DFT results

PBEsol on HSE06 geometries gives Ga_Si in 3C-SiC (F-43m) (3C polytype, charge 0, spin 1/2, about C3v symmetry, nucleus: C with 3 Si at 1.86 Å and 1 Ga at 2.11 Å, with the most spin) an isotropic ¹³C hyperfine coupling a of 12.2 MHz, an axial ¹³C hyperfine coupling b (A∥ = a + 2b) of 16.7 MHz and a net spin on the atom (in its Voronoi cell) of 0.174 electrons.